DFT results

| compound | case | method | remark | result |
|---|---|---|---|---|
| Ru(CH2CCH2) adsorbed on Ru(0001) | - | RPBE//rev-vdW-DF2 | the same calculation in rev-vdW-DF2 missed its lab check | formation energy (against Ru(s), CH4(g) and H2(g)) 4.71 eV |
| CH₃C(C)CH₂ on Ir(111) | - | r2SCAN+rVV10//rev-vdW-DF2 | the same calculation in rev-vdW-DF2 missed its lab check | formation energy (against CH4(g) and H2(g)) 2.89 eV |
| SiH adsorbed on Si-terminated tetragonal MoSi2(112) | - | r2SCAN+rVV10//rev-vdW-DF2 | the same calculation in rev-vdW-DF2 missed its lab check; the surface itself rearranges | formation energy (against SiH4(g) and H2(g)) -0.36 eV |
| H adatom on Rh(111) already carrying 6.0 CO species/nm² | 1.01 nm² cell | optB88-vdW//rev-vdW-DF2 | the same calculation in rev-vdW-DF2 missed its lab check on clean surfaces | formation energy (against H2(g)) -0.44 eV; change in adsorption energy from the clean surface (positive if weaker) 0.02 eV |